When a neutral Pt vacancy defect (VPt) in a sheet of PtSe₂ (Pt-rich environment, 36 atoms per supercell) is calculated with PET-MAD-S 1.6 (machine-learned potential), the energy of formation is 3.69 eV.

When a neutral Zn vacancy defect (VZn) (11-fold site) in gamma-brass (Cu₅Zn₈) (Zn-rich environment, 26 atoms per supercell) is calculated with MACE-MPA-0 (machine-learned potential), the energy of formation is 0.61 eV.